Calculated properties

According to DFT (r2SCAN), Sr₂AgIn (P2₁/m, #11) has an elastic constant C44 of 15.7 GPa, an elastic constant C55 of 8.8 GPa, an elastic constant C66 of 11.6 GPa, an elastic constant C15 of 1.9 GPa, an elastic constant C25 of -3.0 GPa and an elastic constant C35 of -2.5 GPa.